Relaxed structures from a DFT study of SiCl4 adsorbed on Si-terminated Mo3Si(110) precovered with 3.0 CO per nm²

They can include metastable forms and reference structures, such as a clean host or a free molecule. Learned potentials proposed many of the starting structures, and made any amorphous part.

A slab (C4Cl4Mo48O4Si25), relaxed in rev-vdW-DF2 with the first 32 atoms held:
85
Lattice="11.9807 0 0 -3.9936 11.2955 0 0 0 25" pbc="T T F"
Si 5.99 0 6
Si 9.984 1.412 6
Si 1.997 2.824 6
Si 5.99 4.236 6
Si -1.997 5.648 6
Si 1.997 7.06 6
Si 5.99 8.472 6
Si -1.997 9.884 6
Mo 0.499 0.706 6.865
Mo 3.494 0.706 6.865
Mo -0.499 3.53 6.865
Mo 8.486 3.53 6.865
Mo 4.493 6.354 6.865
Mo 7.488 6.354 6.865
Mo 0.499 9.178 6.865
Mo 3.494 9.178 6.865
Mo 7.987 0.706 7.729
Mo 5.99 2.118 7.729
Mo 3.994 3.53 7.729
Mo 1.997 4.942 7.729
Mo 0 6.354 7.729
Mo -1.997 7.766 7.729
Mo 7.987 9.178 7.729
Mo 5.99 10.589 7.729
Mo 1.498 2.118 8.594
Mo 10.483 2.118 8.594
Mo 6.489 4.942 8.594
Mo 9.485 4.942 8.594
Mo 2.496 7.766 8.594
Mo 5.491 7.766 8.594
Mo -1.498 10.589 8.594
Mo 1.498 10.589 8.594
Si 11.974 0.007 9.437
Si 3.993 1.408 9.428
Si 7.995 2.82 9.437
Si -0.007 4.229 9.437
Si 4.004 5.648 9.429
Si 7.983 7.054 9.429
Si -0.005 8.479 9.438
Si 3.99 9.879 9.437
Mo 9.43 0.63 10.325
Mo 6.514 0.797 10.317
Mo 5.47 3.424 10.311
Mo 2.583 3.594 10.316
Mo 1.425 6.266 10.303
Mo -1.464 6.462 10.325
Mo -2.581 9.121 10.307
Mo 6.571 9.231 10.315
Mo 1.994 0.712 11.146
Mo 3.989 7.753 11.14
Mo 1.983 9.168 11.147
Mo 0.012 2.132 11.157
Mo 9.994 3.546 11.156
Mo 7.989 4.937 11.15
Mo 5.988 6.338 11.153
Mo -0.012 10.584 11.157
Mo 4.405 10.467 12.036
Mo 0.466 4.895 12.129
Mo 3.564 5.024 12.065
Mo -0.439 7.857 12.125
Mo 4.395 1.976 12.246
Mo 8.384 7.624 12.242
Mo 7.59 2.233 12.266
Mo 7.554 10.722 12.268
Si 6.056 0.053 12.676
Si 9.956 1.375 12.675
Si 2.03 2.9 12.685
Si 5.928 4.154 12.673
Si -1.938 5.704 12.682
Si 1.968 6.982 12.653
Si 6.018 8.551 12.67
Si -2.068 9.812 12.653
C 4.339 2.023 14.27
C 7.599 2.152 14.289
C 8.409 7.574 14.264
C 7.467 10.697 14.29
Cl -0.2 8.363 15.19
O 4.301 2.023 15.426
O 7.609 2.135 15.445
O 8.406 7.528 15.42
O 7.444 10.694 15.447
Cl 0.116 5.083 15.823
Cl 2.745 7.115 16.125
Si 0.731 6.948 16.37
Cl 0.222 7.302 18.299

A slab (C4Cl4Mo48O4Si25), relaxed in rev-vdW-DF2 with the first 32 atoms held:
85
Lattice="11.9807 0 0 -3.9936 11.2955 0 0 0 25" pbc="T T F"
Si 5.99 0 6
Si 9.984 1.412 6
Si 1.997 2.824 6
Si 5.99 4.236 6
Si -1.997 5.648 6
Si 1.997 7.06 6
Si 5.99 8.472 6
Si -1.997 9.884 6
Mo 0.499 0.706 6.865
Mo 3.494 0.706 6.865
Mo -0.499 3.53 6.865
Mo 8.486 3.53 6.865
Mo 4.493 6.354 6.865
Mo 7.488 6.354 6.865
Mo 0.499 9.178 6.865
Mo 3.494 9.178 6.865
Mo 7.987 0.706 7.729
Mo 5.99 2.118 7.729
Mo 3.994 3.53 7.729
Mo 1.997 4.942 7.729
Mo 0 6.354 7.729
Mo -1.997 7.766 7.729
Mo 7.987 9.178 7.729
Mo 5.99 10.589 7.729
Mo 1.498 2.118 8.594
Mo 10.483 2.118 8.594
Mo 6.489 4.942 8.594
Mo 9.485 4.942 8.594
Mo 2.496 7.766 8.594
Mo 5.491 7.766 8.594
Mo -1.498 10.589 8.594
Mo 1.498 10.589 8.594
Si 11.975 0.009 9.438
Si 3.992 1.409 9.429
Si 7.998 2.823 9.437
Si -0.006 4.228 9.436
Si 4.006 5.648 9.43
Si 7.984 7.057 9.43
Si -0.004 8.483 9.429
Si 3.991 9.879 9.443
Mo 9.43 0.629 10.329
Mo 6.517 0.799 10.308
Mo 5.471 3.426 10.311
Mo 2.583 3.595 10.318
Mo 1.433 6.263 10.307
Mo -1.465 6.457 10.319
Mo -2.587 9.124 10.312
Mo 6.567 9.233 10.311
Mo 1.994 0.71 11.149
Mo 7.992 4.941 11.15
Mo 3.988 7.754 11.149
Mo 1.988 9.169 11.146
Mo 0.013 2.134 11.159
Mo 9.994 3.547 11.159
Mo 5.99 6.341 11.156
Mo -0.011 10.585 11.152
Mo 0.468 4.898 12.129
Mo 3.559 5.028 12.069
Mo -0.437 7.857 12.072
Mo 4.414 10.479 12.063
Mo 4.391 1.98 12.246
Mo 8.393 7.626 12.247
Mo 7.587 2.235 12.266
Mo 7.564 10.724 12.265
Si 6.049 0.063 12.655
Si 9.955 1.373 12.679
Si 2.027 2.902 12.688
Si 5.928 4.157 12.67
Si -1.933 5.703 12.689
Si 1.952 6.994 12.675
Si 6.03 8.549 12.661
Si -2.049 9.801 12.669
C 4.335 2.013 14.27
C 7.573 2.193 14.288
C 8.463 7.595 14.272
C 7.533 10.709 14.287
O 4.301 2.002 15.426
O 7.57 2.195 15.445
O 8.479 7.568 15.428
O 7.535 10.716 15.444
Cl 0.879 9.557 15.633
Cl 4.175 10.076 15.646
Cl 2.977 7.015 16.112
Si 2.651 8.995 16.473
Cl 2.599 9.331 18.473

A slab (C4Cl4Mo48O4Si25), relaxed in rev-vdW-DF2 with the first 32 atoms held:
85
Lattice="11.9807 0 0 -3.9936 11.2955 0 0 0 25" pbc="T T F"
Si 5.99 0 6
Si 9.984 1.412 6
Si 1.997 2.824 6
Si 5.99 4.236 6
Si -1.997 5.648 6
Si 1.997 7.06 6
Si 5.99 8.472 6
Si -1.997 9.884 6
Mo 0.499 0.706 6.865
Mo 3.494 0.706 6.865
Mo -0.499 3.53 6.865
Mo 8.486 3.53 6.865
Mo 4.493 6.354 6.865
Mo 7.488 6.354 6.865
Mo 0.499 9.178 6.865
Mo 3.494 9.178 6.865
Mo 7.987 0.706 7.729
Mo 5.99 2.118 7.729
Mo 3.994 3.53 7.729
Mo 1.997 4.942 7.729
Mo 0 6.354 7.729
Mo -1.997 7.766 7.729
Mo 7.987 9.178 7.729
Mo 5.99 10.589 7.729
Mo 1.498 2.118 8.594
Mo 10.483 2.118 8.594
Mo 6.489 4.942 8.594
Mo 9.485 4.942 8.594
Mo 2.496 7.766 8.594
Mo 5.491 7.766 8.594
Mo -1.498 10.589 8.594
Mo 1.498 10.589 8.594
Si 11.975 0.009 9.438
Si 3.992 1.409 9.429
Si 7.998 2.823 9.437
Si -0.006 4.228 9.436
Si 4.006 5.648 9.43
Si 7.984 7.057 9.429
Si -0.004 8.483 9.429
Si 3.991 9.879 9.443
Mo 9.431 0.629 10.329
Mo 6.517 0.799 10.308
Mo 5.471 3.426 10.311
Mo 2.583 3.595 10.318
Mo 1.433 6.263 10.307
Mo -1.465 6.457 10.319
Mo -2.587 9.124 10.312
Mo 6.567 9.233 10.311
Mo 1.994 0.71 11.149
Mo 7.992 4.941 11.15
Mo 3.988 7.754 11.149
Mo 1.988 9.169 11.146
Mo 0.013 2.134 11.159
Mo 9.994 3.547 11.159
Mo 5.99 6.341 11.156
Mo -0.011 10.585 11.152
Mo 0.468 4.898 12.129
Mo 3.559 5.028 12.069
Mo -0.437 7.857 12.072
Mo 4.415 10.48 12.064
Mo 4.391 1.98 12.245
Mo 8.393 7.626 12.247
Mo 7.587 2.235 12.265
Mo 7.565 10.724 12.265
Si 6.05 0.063 12.655
Si 9.955 1.373 12.68
Si 2.027 2.902 12.688
Si 5.927 4.157 12.67
Si -1.933 5.703 12.689
Si 1.952 6.994 12.675
Si 6.03 8.549 12.66
Si -2.049 9.801 12.669
C 4.336 2.01 14.27
C 7.572 2.197 14.288
C 8.462 7.594 14.272
C 7.536 10.708 14.286
O 4.302 1.997 15.426
O 7.569 2.201 15.444
O 8.477 7.567 15.428
O 7.54 10.715 15.443
Cl 0.9 9.551 15.635
Cl 4.191 10.102 15.635
Cl 3.026 7.027 16.094
Si 2.681 9.002 16.466
Cl 2.634 9.331 18.467

A slab (C4Cl4Mo48O4Si25), relaxed in rev-vdW-DF2 with the first 32 atoms held:
85
Lattice="11.9807 0 0 -3.9936 11.2955 0 0 0 25" pbc="T T F"
Si 5.99 0 6
Si 9.984 1.412 6
Si 1.997 2.824 6
Si 5.99 4.236 6
Si -1.997 5.648 6
Si 1.997 7.06 6
Si 5.99 8.472 6
Si -1.997 9.884 6
Mo 0.499 0.706 6.865
Mo 3.494 0.706 6.865
Mo -0.499 3.53 6.865
Mo 8.486 3.53 6.865
Mo 4.493 6.354 6.865
Mo 7.488 6.354 6.865
Mo 0.499 9.178 6.865
Mo 3.494 9.178 6.865
Mo 7.987 0.706 7.729
Mo 5.99 2.118 7.729
Mo 3.994 3.53 7.729
Mo 1.997 4.942 7.729
Mo 0 6.354 7.729
Mo -1.997 7.766 7.729
Mo 7.987 9.178 7.729
Mo 5.99 10.589 7.729
Mo 1.498 2.118 8.594
Mo 10.483 2.118 8.594
Mo 6.489 4.942 8.594
Mo 9.485 4.942 8.594
Mo 2.496 7.766 8.594
Mo 5.491 7.766 8.594
Mo -1.498 10.589 8.594
Mo 1.498 10.589 8.594
Si 3.983 1.409 9.424
Si 7.998 2.824 9.432
Si -0.011 4.24 9.437
Si 3.989 5.659 9.427
Si 7.989 7.048 9.436
Si -0.003 8.478 9.437
Si 3.995 9.871 9.426
Si -3.984 11.292 9.436
Mo 9.454 0.601 10.314
Mo 6.559 0.801 10.32
Mo 5.43 3.436 10.311
Mo 2.521 3.64 10.318
Mo 1.397 6.302 10.313
Mo -1.459 6.425 10.326
Mo -2.537 9.099 10.318
Mo 6.585 9.227 10.311
Mo -0.001 2.121 11.148
Mo 5.982 6.331 11.146
Mo 2.005 9.197 11.143
Mo 0.015 10.619 11.145
Mo 2.003 0.727 11.156
Mo 9.973 3.51 11.167
Mo 7.97 4.908 11.157
Mo 3.993 7.761 11.152
Mo 4.441 2.062 12.103
Mo 3.553 5.036 12.069
Mo 4.43 10.488 12.057
Mo 7.533 2.161 12.165
Mo 8.391 7.62 12.236
Mo -0.401 7.92 12.236
Mo 0.404 4.819 12.275
Mo 7.584 10.714 12.262
Si 6.033 0.061 12.685
Si 9.943 1.345 12.677
Si 2.045 2.884 12.688
Si 5.933 4.169 12.681
Si -1.96 5.7 12.677
Si 1.954 6.983 12.657
Si 6.031 8.546 12.658
Si -2.035 9.834 12.655
C 8.389 7.719 14.247
C 0.583 4.886 14.288
C -0.385 7.945 14.259
C 7.486 10.668 14.279
Cl 7.398 2.116 15.397
O 0.678 4.93 15.44
O 8.384 7.794 15.403
O -0.364 7.974 15.415
O 7.457 10.635 15.435
Cl 10.666 2.329 16.006
Cl 8.734 4.992 16.399
Si 8.835 2.977 16.595
Cl 8.479 2.422 18.515

A slab (C4Cl4Mo48O4Si25), relaxed in rev-vdW-DF2 with the first 32 atoms held:
85
Lattice="11.9807 0 0 -3.9936 11.2955 0 0 0 25" pbc="T T F"
Si 5.99 0 6
Si 9.984 1.412 6
Si 1.997 2.824 6
Si 5.99 4.236 6
Si -1.997 5.648 6
Si 1.997 7.06 6
Si 5.99 8.472 6
Si -1.997 9.884 6
Mo 0.499 0.706 6.865
Mo 3.494 0.706 6.865
Mo -0.499 3.53 6.865
Mo 8.486 3.53 6.865
Mo 4.493 6.354 6.865
Mo 7.488 6.354 6.865
Mo 0.499 9.178 6.865
Mo 3.494 9.178 6.865
Mo 7.987 0.706 7.729
Mo 5.99 2.118 7.729
Mo 3.994 3.53 7.729
Mo 1.997 4.942 7.729
Mo 0 6.354 7.729
Mo -1.997 7.766 7.729
Mo 7.987 9.178 7.729
Mo 5.99 10.589 7.729
Mo 1.498 2.118 8.594
Mo 10.483 2.118 8.594
Mo 6.489 4.942 8.594
Mo 9.485 4.942 8.594
Mo 2.496 7.766 8.594
Mo 5.491 7.766 8.594
Mo -1.498 10.589 8.594
Mo 1.498 10.589 8.594
Si 0.008 0.005 9.429
Si 3.995 1.403 9.438
Si 7.985 2.831 9.434
Si 0.002 4.225 9.427
Si 3.991 5.654 9.436
Si 7.979 7.055 9.428
Si 0.009 8.468 9.432
Si 3.985 9.889 9.432
Mo 9.418 0.626 10.306
Mo 6.538 0.791 10.333
Mo 5.41 3.474 10.308
Mo 2.583 3.582 10.313
Mo 1.451 6.271 10.326
Mo -1.431 6.438 10.301
Mo -2.529 9.073 10.318
Mo 6.522 9.282 10.317
Mo 0.002 2.108 11.147
Mo 9.982 3.528 11.14
Mo 7.984 4.949 11.147
Mo 1.997 0.687 11.156
Mo 5.988 6.37 11.154
Mo 3.997 7.78 11.15
Mo 1.996 9.177 11.16
Mo -0.005 10.573 11.155
Mo 0.421 4.821 12.03
Mo 7.562 2.233 12.071
Mo 8.421 7.682 12.07
Mo 7.558 10.668 12.07
Mo 4.412 1.984 12.263
Mo 3.567 5.077 12.267
Mo -0.413 7.865 12.294
Mo 4.404 10.482 12.288
Si -1.942 5.722 12.644
Si 6.023 0.045 12.689
Si 9.939 1.327 12.653
Si 2.04 2.901 12.666
Si 5.933 4.165 12.653
Si 1.962 7.018 12.684
Si 6.04 8.532 12.686
Si -2.045 9.816 12.692
C 4.421 1.983 14.284
C 3.502 5.083 14.29
C -0.53 7.759 14.312
C 4.528 10.512 14.307
O 4.402 1.968 15.441
O 3.495 5.097 15.447
Cl 7.777 2.524 15.477
O -0.586 7.717 15.467
O 4.579 10.505 15.463
Cl 7.627 5.847 15.679
Cl -1.417 4.274 15.94
Si 8.576 4.183 16.377
Cl 8.315 4.03 18.382

A slab (C4Cl4Mo48O4Si25), relaxed in rev-vdW-DF2 with the first 32 atoms held:
85
Lattice="11.9807 0 0 -3.9936 11.2955 0 0 0 25" pbc="T T F"
Si 5.99 0 6
Si 9.984 1.412 6
Si 1.997 2.824 6
Si 5.99 4.236 6
Si -1.997 5.648 6
Si 1.997 7.06 6
Si 5.99 8.472 6
Si -1.997 9.884 6
Mo 0.499 0.706 6.865
Mo 3.494 0.706 6.865
Mo -0.499 3.53 6.865
Mo 8.486 3.53 6.865
Mo 4.493 6.354 6.865
Mo 7.488 6.354 6.865
Mo 0.499 9.178 6.865
Mo 3.494 9.178 6.865
Mo 7.987 0.706 7.729
Mo 5.99 2.118 7.729
Mo 3.994 3.53 7.729
Mo 1.997 4.942 7.729
Mo 0 6.354 7.729
Mo -1.997 7.766 7.729
Mo 7.987 9.178 7.729
Mo 5.99 10.589 7.729
Mo 1.498 2.118 8.594
Mo 10.483 2.118 8.594
Mo 6.489 4.942 8.594
Mo 9.485 4.942 8.594
Mo 2.496 7.766 8.594
Mo 5.491 7.766 8.594
Mo -1.498 10.589 8.594
Mo 1.498 10.589 8.594
Si 11.973 0.008 9.435
Si 4.002 1.405 9.437
Si 7.996 2.824 9.437
Si 0.004 4.228 9.431
Si 4.006 5.651 9.427
Si 7.974 7.06 9.427
Si 0.001 8.484 9.428
Si 3.984 9.884 9.438
Mo 9.428 0.645 10.324
Mo 6.547 0.769 10.322
Mo 5.478 3.422 10.314
Mo 2.586 3.595 10.315
Mo 1.43 6.258 10.321
Mo -1.427 6.445 10.305
Mo -2.59 9.117 10.315
Mo 6.503 9.288 10.313
Mo 1.996 0.704 11.145
Mo 8.002 4.957 11.141
Mo 3.978 7.752 11.146
Mo 0.015 2.134 11.16
Mo 10.009 3.556 11.151
Mo 5.991 6.356 11.154
Mo 1.974 9.153 11.152
Mo -0.015 10.575 11.161
Mo 3.571 5.037 12.057
Mo 8.415 7.681 12.063
Mo -0.469 7.822 12.12
Mo 7.6 2.262 12.239
Mo 0.465 4.882 12.165
Mo 4.383 10.447 12.237
Mo 4.408 1.984 12.268
Mo 7.577 10.727 12.268
Si 6.029 0.058 12.665
Si 9.948 1.359 12.667
Si 2.048 2.883 12.668
Si 5.932 4.17 12.663
Si -1.962 5.724 12.658
Si 1.954 6.989 12.686
Si 6.051 8.542 12.661
Si -2.039 9.816 12.681
C 4.36 2.095 14.288
C 7.606 2.286 14.26
C 4.38 10.425 14.259
C 7.629 10.619 14.288
Cl 0.316 4.496 15.276
O 4.328 2.131 15.444
O 7.619 2.317 15.417
O 4.368 10.396 15.416
O 7.664 10.583 15.444
Cl -0.264 7.762 15.741
Cl 9.228 5.553 16.046
Si -0.768 5.881 16.351
Cl -0.316 5.658 18.314

A slab (C4Mo48O4Si24), relaxed in rev-vdW-DF2 with the first 32 atoms held:
80
Lattice="11.9807 0 0 -3.9936 11.2955 0 0 0 25" pbc="T T F"
Si 5.99 0 6
Si 9.984 1.412 6
Si 1.997 2.824 6
Si 5.99 4.236 6
Si -1.997 5.648 6
Si 1.997 7.06 6
Si 5.99 8.472 6
Si -1.997 9.884 6
Mo 0.499 0.706 6.865
Mo 3.494 0.706 6.865
Mo -0.499 3.53 6.865
Mo 8.486 3.53 6.865
Mo 4.493 6.354 6.865
Mo 7.488 6.354 6.865
Mo 0.499 9.178 6.865
Mo 3.494 9.178 6.865
Mo 7.987 0.706 7.729
Mo 5.99 2.118 7.729
Mo 3.994 3.53 7.729
Mo 1.997 4.942 7.729
Mo 0 6.354 7.729
Mo -1.997 7.766 7.729
Mo 7.987 9.178 7.729
Mo 5.99 10.589 7.729
Mo 1.498 2.118 8.594
Mo 10.483 2.118 8.594
Mo 6.489 4.942 8.594
Mo 9.485 4.942 8.594
Mo 2.496 7.766 8.594
Mo 5.491 7.766 8.594
Mo -1.498 10.589 8.594
Mo 1.498 10.589 8.594
Si 11.973 0.008 9.437
Si 4.001 1.404 9.437
Si 7.996 2.825 9.438
Si 0.002 4.223 9.425
Si 4.007 5.649 9.428
Si 7.973 7.059 9.428
Si -0.002 8.484 9.425
Si 3.984 9.882 9.438
Mo 9.427 0.643 10.32
Mo 6.547 0.769 10.32
Mo 5.477 3.422 10.313
Mo 2.59 3.591 10.317
Mo 1.433 6.261 10.312
Mo -1.433 6.446 10.312
Mo -2.59 9.116 10.317
Mo 6.504 9.285 10.313
Mo 1.997 0.706 11.148
Mo 8.005 4.958 11.149
Mo 3.976 7.75 11.149
Mo 0.016 2.134 11.16
Mo 10.007 3.557 11.151
Mo 5.99 6.354 11.157
Mo 1.974 9.151 11.151
Mo -0.016 10.574 11.16
Mo 0.467 4.883 12.115
Mo 3.563 5.03 12.068
Mo 8.418 7.677 12.068
Mo -0.467 7.824 12.115
Mo 7.597 2.261 12.236
Mo 4.384 10.447 12.237
Mo 4.402 1.983 12.265
Mo 7.579 10.725 12.265
Si 6.029 0.058 12.662
Si 9.946 1.354 12.662
Si 2.037 2.893 12.684
Si 5.929 4.167 12.661
Si -1.947 5.716 12.688
Si 1.947 6.991 12.688
Si 6.052 8.541 12.661
Si -2.036 9.814 12.684
C 4.359 2.081 14.288
C 7.603 2.285 14.26
C 4.38 10.429 14.26
C 7.625 10.628 14.288
O 4.333 2.11 15.443
O 7.616 2.315 15.415
O 4.369 10.404 15.416
O 7.653 10.599 15.443
